DFT results

* AgAu3O4 (space group P-1, triclinic), P-1 order with 57% unlike pairs: SevenNet-0 (machine-learned potential) relative energy taking the P-1 atomic ordering with 46% unlike-species pairs as zero 11.05 meV/atom